DFT results

Compound  Space group  System  Method  Remark  Result
wurtzite AlN  P6₃mc  Li-on-Al substitution adjacent to a Mg-on-Al substitution, charge 0, spin 3/2, about Cs symmetry, nucleus: N with 3 Al at 1.89 to 1.92 Å and 1 Li at 2.12 Å, 3.46 Å from the atom with the most spin, mean of 2 alike  PBEsol on HSE06 geometries  -  isotropic ¹⁴N hyperfine coupling a 4.05 MHz; axial ¹⁴N hyperfine coupling b (A∥ = a + 2b) 8.44 MHz; quadrupole coupling eQVzz/h of ¹⁴N 3.90 MHz; net spin on the atom (in its Voronoi cell) 0.561 electrons
wurtzite GaN  P63mc  Al on Ga's site next to F on N's site, charge +1, spin 1/2, about Cs symmetry, nucleus: N with 4 Ga at 1.94 Å, 1.94 Å from the atom with the most spin  HSE06 hybrid DFT  this charge is never the stable one  isotropic ¹⁴N hyperfine coupling a 31.9 MHz; axial ¹⁴N hyperfine coupling b (A∥ = a + 2b) 3.58 MHz; quadrupole coupling eQVzz/h of ¹⁴N -0.11 MHz; field-gradient asymmetry η 0.48; net spin on the atom (in its Voronoi cell) 0.078 electrons; net s spin on the atom (in its PAW sphere) 0.011 electrons